{"compound": "bare Ru(0001) slab", "system": "HfCl4 adsorbed on a full inhibitor layer of 2,2,6,6-tetramethyl-3,5-heptanedione (enol) (bound by Hthd → C11H19O2* + ½ H2; 1.9 per nm²), surface cell area 1.57 nm²", "method": "optB88-vdW//r²SCAN+rVV10", "remark": "not checked against measurements", "ΔE_ads for the molecularly adsorbed state (negative = stable) [eV]": -0.63}
{"compound": "bare W(110) slab", "system": "Mo(C6H6)2 adsorbed on a full inhibitor layer of acetylacetone (enol) (bound by Hacac → C5H7O2* + ½ H2; 2.7 per nm²), surface cell area 1.48 nm²", "method": "rev-vdW-DF2//r²SCAN+rVV10", "remark": "not checked against measurements; a structure isn't fully relaxed", "ΔE_ads for the molecularly adsorbed state (negative = stable) [eV]": -0.55}
{"compound": "non-crystalline Al2O3 with 7.2 surface OH groups per square nanometer", "system": "dicarbonyl(methylcyclopentadienyl)(nitrosyl)molybdenum adsorbed on a full inhibitor layer of bis(dimethylamino)dimethylsilane (bound by SiMe2(NMe2)2 + H* → SiC4H12N* + C2H7N; 1.8 per nm²), less one molecule per cell,, surface cell area 1.11 nm²", "method": "r²SCAN+rVV10", "remark": "not checked against measurements; one patch of a glass that a learned potential made; the slab has a lower form", "ΔE_ads for the molecularly adsorbed state (negative = stable) [eV]": -1.07}
{"compound": "amorphous Si3N4 with 4.3 NH2 and 4.3 NH per nm²", "system": "TiCl4 adsorbed on a full inhibitor layer of acetic acid (bound by AcOH + NH2* → C2H3O2* + NH3; 4.3 per nm²), 1.16 nm² cell", "method": "rev-vdW-DF2//r²SCAN+rVV10", "remark": "not checked against measurements; one patch of a glass that a learned potential made; the slab has a lower form", "ΔE_ads for the molecularly adsorbed state (negative = stable) [eV]": -0.79}
{"compound": "bare Mo(110) slab", "system": "dicarbonyl(methylcyclopentadienyl)(nitrosyl)molybdenum adsorbed on a full inhibitor layer of acetic acid (bound by AcOH → C2H3O* + O* + ½ H2; 3.9 per nm²), surface cell area 1.54 nm²", "method": "optB88-vdW//r²SCAN+rVV10", "remark": "not checked against measurements", "ΔE_ads for the molecularly adsorbed state (negative = stable) [eV]": -0.90}
{"compound": "non-crystalline SiO2 with 4.1 surface OH groups per square nanometer", "system": "methoxo(methyl)bis(methylcyclopentadienyl)hafnium adsorbed on a full inhibitor layer of bis(dimethylamino)dimethylsilane (bound by SiMe2(NMe2)2 + H* → SiC4H12N* + C2H7N; 2.1 per nm²), less one molecule per cell,, surface cell area 1.45 nm²", "method": "HSE06-D3(BJ)//r²SCAN+rVV10", "remark": "not checked against measurements; one patch of a glass that a learned potential made; the reference layer relaxed to a lower form; the slab has a lower form", "ΔE_ads for the molecularly adsorbed state (negative = stable) [eV]": -1.03}
{"compound": "bare Cu(111) slab", "system": "HfCl4 adsorbed on a full inhibitor layer of methanesulfonic acid (bound by MeSO3H → CH3SO3* + ½ H2; 5.4 per nm²), less one molecule per cell,, surface cell area 1.48 nm²", "method": "r²SCAN+rVV10", "remark": "not checked against measurements; the inhibitors move aside, over an unknown barrier; the reference layer relaxed to a lower form", "ΔE_ads for the molecularly adsorbed state (negative = stable) [eV]": -2.21}
{"compound": "non-crystalline HfO2 with 6.7 surface OH groups per square nanometer", "system": "HfCl4 adsorbed on a full inhibitor layer of hexanethiol (bound by HexSH + OH* → C6H13S* + H2O; 4.2 per nm²), surface cell area 1.19 nm²", "method": "r²SCAN+rVV10", "remark": "not checked against measurements; includes a rearrangement of the surface; one patch of a glass that a learned potential made; the adsorbed precursor has a lower state, perhaps behind a barrier", "ΔE_ads for the molecularly adsorbed state (negative = stable) [eV]": -0.76}